Calculated properties

When CaTb3MgSi3 (space group P-31m) is calculated with r2SCAN, the crystallographic density Dx is 5.39 g/cm³, the E_compound − E_competing phases is 118 meV per atom and the total density of states (TDOS) at EF is 0.19 per eV per atom.

When DyRh4In3 (space group P4/mmm, #123) is calculated with r2SCAN, the crystallographic density Dx is 11.12 g/cm³, the E_compound − E_competing phases is -11 meV per atom and the total density of states (TDOS) at EF is 0.22 per eV per atom.